| Crystal | Space group | Theory | Calculated electronic band gap [eV] |
|---|---|---|---|
| CsGeH3 | P21/m | HSE06 | 3.10 |
| HgSiH4 | P21/m, monoclinic | r²SCAN+D4 | 2.86 |